DFT results

ZrN (Fm-3m), Os impurity, rich limits set by the pure elements or spontaneous vacancies, ignoring other compounds by PBEsol on r²SCAN geometries (remark: the same calculation in r2SCAN missed its lab check) => activation energy for N-vacancy-mediated diffusion at equilibrium under Zr-rich conditions, referenced to the most stable site 3.13 eV, activation energy for N-vacancy-mediated diffusion at equilibrium under N-rich conditions, referenced to the most stable site 11.39 eV
VN (P-6m2), Fe impurity, rich limits set by the pure elements or spontaneous vacancies, ignoring other compounds by r2SCAN (remark: this method missed its lab check; this route is in doubt) => activation energy for N-vacancy-mediated diffusion at equilibrium under V-rich conditions, referenced to the most stable site 6.01 eV, activation energy for N-vacancy-mediated diffusion at equilibrium under N-rich conditions, referenced to the most stable site 14.14 eV